First-principles data

orthorhombic CoNi₂ (Cmcm) / DFT-r2SCAN / electronic density of states near the Fermi level (within about 0.2 eV): 0.895 states/eV per atom / spin polarization around the Fermi energy: -69.31 % / isotropic shear modulus μ (Hill approximation): 94.71 GPa / Young's modulus (Voigt–Reuss–Hill average): 248.2 GPa / highest spin moment of any atom: 2.011 Bohr magnetons / Poisson's ratio from the Hill-averaged bulk and shear moduli: 0.310
tetragonal Sc₂Ti₂PSb (I4mm) / DFT-PBEsol / electronic density of states near the Fermi level (within about 0.2 eV): 1.010 states/eV per atom
sudovikovite (platinum diselenide) / M06-SX / electronic density of states near the Fermi level (within about 0.2 eV): 0.034 states/eV per atom
tetragonal MgZnSiAl₂ (I4mm), lattice fixed to that of MgZnGaAl₂ / rMS-RPBEl / electronic density of states near the Fermi level (within about 0.2 eV): 0.405 states/eV per atom
rhombohedral TcAuF₆ (R3̄) / DFT-PBEsol (remark: doubtful: the average over energy may be far from the value at the Fermi level itself, and can even change the other way) / electronic density of states near the Fermi level (within about 0.2 eV): 1.426 states/eV per atom
tetragonal CaCuZn₂Se₄ (I4̄2m), uniaxial strain ∥ [110]: +1.2% / DFT-PBEsol (remark: doubtful: the average over energy may be far from the value at the Fermi level itself, and can even change the other way) / electronic density of states near the Fermi level (within about 0.2 eV): 0.937 states/eV per atom
PrScSb (I4/mmm) / DFT-PBEsol (remark: doubtful) / electronic density of states near the Fermi level (within about 0.2 eV): 3.060 states/eV per atom
tetragonal BaAgSn₆ (P4/mmm) / DFT (LDA) / electronic density of states near the Fermi level (within about 0.2 eV): 0.433 states/eV per atom